First-principles data

Q: What does CCSD(T)//PBE0-D3(BJ) give for the gas-phase reaction [GeEt2]2 → 2 GeEt2 (remark: not checked against measurements)?
A: The dissociation enthalpy at 298 K is 171.1 kJ/mol.

Q: What does DFT (PBEsol) give for baddeleyite-type (P21/c) Hf0.5Zr0.5O2 with 12.5% Nb substitution and 3.12% charge-compensating vacancies, both as a share of cation sites (relaxed lattice parameters and positions (zero stress), one Zr14Hf13Nb4O64 SQS, no configurational averaging) (remark: not checked against measurements)?
A: The computed band gap (counting any defect levels) is 3.09 eV.

Q: What does hybrid DFT (HSE06) give for Ca on Al's site in α-Al2O3 (space group R-3c) (net spin 3 μB at charge +2 and 2 μB at charge +1) (remark: the spin is unsure; such values missed their lab check)?
A: The effective phonon energy (charge +2, along the +2/+1 configuration coordinate) is 53 meV, the relaxation energy (charge +1, from the geometry of charge +2) is 1.48 eV, the Huang Rhys factor (charge +1, from the geometry of charge +2) is 21 and the effective phonon energy (charge +1, along the +2/+1 configuration coordinate) is 63 meV.

Task: estimate the ωB97M-V//PBE0-D3(BJ) result for the gas-phase reaction PH2(NEt2) → PH2 + NEt2 (remark: not checked against measurements).
Answer: bond dissociation enthalpy at 298 K 274.1 kJ/mol, Gibbs energy of reaction at 298 K and 1 bar 223 kJ/mol, Gibbs energy of reaction at 500 K and 1 bar 188 kJ/mol and Gibbs energy of reaction at 700 K and 1 bar 153 kJ/mol

Q: What does r2SCAN+rVV10 give for AlN(10-10), with one OH on each top Al and one H on each top N, after adsorbing 2.2 HCl per nm² (periodic surface cell, 0.93 nm² in area) (remark: a rebuilt layer, which a real surface needn't reach; from a provisional projection; the starting surface has a lower form)?
A: The mean H-N ICOHP (added H bonded to 1 N) is -9.17 eV and the mean H-N bond order ICOBI (added H bonded to 1 N) is 0.80.

Q: What does hybrid DFT (HSE06) give for a Si dangling bond (backed by two Si and one Ge, a centre of the Pb family) near the interface of SiO2 on strained Si0.75Ge0.25(001), lattice-matched in-plane to Si (0.9 Å into the Si0.75Ge0.25 from interface 1, total charge -1, reaction: Si-H + H in a bond of the channel → bare Si + H2) (remark: one path at one site in one model; the bonds that change differ from those named; the products have a lower arrangement; this method missed its lab check)?
A: The energy of the final state relative to the neutral dangling bond alone, H2 in the gas and an electron at the conduction edge of Si0.75Ge0.25 is -0.07 eV.

Q: What does LC-ωPBE-D3(BJ)/SMD//B3LYP-D4 give for Si–N bond cleavage in the silicon oxynitride cluster model Si(OSiH3)2(OH)-NHSiH3 by H3PO4 in aqueous solution (3 added explicit waters, c(etchant) = 1 mol/L, along the associative path) (remark: this method missed its lab check)?
A: The Gibbs energy of the reactant complex relative to the separated reactants (25 °C) is 25.4 kJ/mol, the Gibbs energy of the first transition state relative to the separated reactants (Si-O forms, 25 °C) is 37.6 kJ/mol, the Gibbs energy of the intermediate relative to the separated reactants (adduct, 25 °C) is 7.1 kJ/mol, the Gibbs energy of the second transition state relative to the separated reactants (Si-N breaks, 25 °C) is 16.1 kJ/mol and the Gibbs energy of the product complex relative to the separated reactants (25 °C) is -33.2 kJ/mol.

Q: What does PBE0-D3(BJ)//ωB97X-D3(BJ) give for the gas-phase reaction MoCp2 + SiH3OH → MoH(OSiH3)Cp2 (second reactant: a molecular model of a lone silanol, in its smallest model; surface modeled: silica) (remark: not checked against measurements)?
A: The reaction enthalpy at 298 K is -102.4 kJ/mol.

Task: estimate the ωB97X-D3(BJ) result for gaseous SiH2F (name: fluorosilyl radical).
Answer: zero-point energy 0.481 eV

Q: What does PBEsol on HSE06 geometries give for interstitial F (F_i) in IGZO (space group P2/m) (Ga and Zn ordered in rows, charge +2, spin 3/2, about Cs symmetry, nucleus: Zn with 5 O at 1.95 to 2.24 Å, 4.98 Å from the atom with the most spin, mean of 2 alike)?
A: The quadrupole coupling eQVzz/h of ⁶⁷Zn is -5.45 MHz and the net spin on the atom (in its Voronoi cell) is 0.025 electrons.

Q: What does HSE06 + transition-state theory with r2SCAN prefactors give for an O vacancy occupied by two H in amorphous Ga-Zn oxide with Ga:Zn = 5:1 (per-site values, averaged) (remark: a learned potential made the glass; not checked against measurements)?
A: The log10 of the lowest-barrier hop's rate per second (charge 0, from two H on metals to one H on metal and a hydroxyl, at 100 °C) is -5.4, the log10 of the lowest-barrier hop's rate per second (charge 0, from two H on metals to one H on metal and a hydroxyl, at 250 °C) is -0.1 and the log10 of the lowest-barrier hop's rate per second (charge 0, from two H on metals to one H on metal and a hydroxyl, at 400 °C) is 2.9.

Task: estimate the r2SCAN+rVV10//rev-vdW-DF2 result for the reaction CHCCHCHC* → CCHCHC* + CH* on Ir(111) (remark: not checked against measurements).
Answer: reaction energy (each species adsorbed separately) -0.66 eV

Task: estimate the r2SCAN+rVV10 result for the reaction [C2H5O]* + HfCl4 → Cl* + [C2H5O]HfCl3 at a full inhibitor layer of ethanol (bound by EtOH → C2H5O* + ½ H2; 5.9 per nm²) on bare Mo(110) slab (1.54 nm² of surface per supercell) (remark: not checked against measurements).
Answer: reaction energy (from the separated reactants to the adsorbed products) -1.35 eV

Q: What does scalar-relativistic CCSD(T) give for an isolated neutral Xe–Pb atom pair (lowest-energy electronic solution found, head-on encounter, energy as E_CM) (remark: not checked against measurements)?
A: The distance of closest approach (at 300 eV) is 1.065 Å, the distance of closest approach (at 1000 eV) is 0.795 Å and the distance of closest approach (at 3000 eV) is 0.581 Å.

Q: What does r2SCAN+rVV10 give for O-deficient monoclinic HfO2 (P21/c) with 3.12% of O sites vacant and uncompensated (Hf32O62 supercell in its lowest-energy orientation, clamped to the 0% biaxially strained (001) plane of the polar phase)?
A: The mean Bader charge of Hf is 2.64 e and the mean Bader charge of O is -1.36 e.

Task: estimate the rev-vdW-DF2 result for scission of CH3CH(CH3)NCHCHNC(CH2)CH3* into CH3CH(CH3)NCHCNC(CH2)CH3* and H* on the (100) face of the δ phase of Ni2Si terminated by Ni (axes b < a < c) (remark: not checked against measurements).
Answer: reaction energy (each species adsorbed separately) 0.28 eV